Computed values

amorphous Si₃N₄ surface terminated with 4.3 NH₂ and 4.3 NH per nm², etch step (*N)SiF3 + HF(g) + HF(g) → *NH + HF(g) + SiF4(g) (HF breaking the last Si-N back bond, with a second HF as the proton's relay; once the site has reacted with 2 HF), initial d(Si-F) = 1.57, 1.58, 1.59 Å and d(Si-N) = 1.68 Å at the reacting Si, 1.68 Å bond broken, cell area 1.16 nm² / r2SCAN+rVV10 (remark: one patch of a glass that a learned potential made; one site of one small amorphous model; the reference surface relaxed to a lower form; the saddle covers only a later part of the step; the surface is metastable, as it has a lower form) / Si-F distance at the transition state (a bond that the reaction forms): 2.49 Å / F-H distance at the transition state (a bond that the reaction forms): 1.22 Å / N-H distance at the transition state (a bond that the reaction forms): 1.02 Å / F···H distance in the TS, shorter of the two bonds that break: 1.08 angstrom / F-H bond length at the saddle point, longer of two broken bonds: 1.72 angstrom / scissile Si–N bond length in the transition structure: 3.83 angstrom